DFT results

4H-silicon carbide [P6_3mc], F substituting for C adjacent to Sc substituting for Si, 4H polytype, charge -1, spin 1/2, on the hexagonal site of Si and the quasi-cubic site of C, about Cs symmetry, nucleus: C with 4 Si at 1.88 to 1.94 Å, 3.46 Å from the atom with the most spin, mean of 2 alike
functional: HSE06
smallest-magnitude principal value of the ¹³C hyperfine tensor: 38.0 MHz
A(¹³C) principal value (second largest in magnitude): 38.4 MHz
principal ¹³C hyperfine coupling constant of largest magnitude: 48.7 MHz
core-polarization correction to the ¹³C Fermi-contact hyperfine coupling: -2.52 MHz